| Compound | System | Theory | Remark | Average formation energy per adsorbate with respect to N2 gas, 7.4 adsorbates/nm² [eV] | Average formation energy per adsorbate with respect to N2 gas, 11.1 adsorbates/nm² [eV] |
|---|---|---|---|---|---|
| atomic N adlayer on Si-terminated C49-TiSi2(021) (a < c < b) | 1.36 nm² cell | rev-vdW-DF2 | not checked against measurements; the surface itself rearranges; lies above a mixture of thinner and denser layers in rev-vdW-DF2 | -1.04 | -0.95 |